The Hᵢ–V_Si complex in 4H-carborundum (4H polytype, charge -1, spin 1, on the hexagonal site of Si, about C3v symmetry, nucleus: C with 1 H at 1.10 Å and 3 Si at 1.86 Å, 3.31 Å from the atom with the most spin) was studied in HSE06 hybrid DFT, where its smallest-magnitude principal value of the ¹³C hyperfine tensor equals -5.74 MHz, its ¹³C hyperfine principal value A_2 (intermediate in magnitude) equals -5.74 MHz, its largest-magnitude principal value of the ¹³C hyperfine tensor equals -6.05 MHz and its part of the ¹³C hyperfine constant a_iso due to core-electron spin polarization equals -0.50 MHz.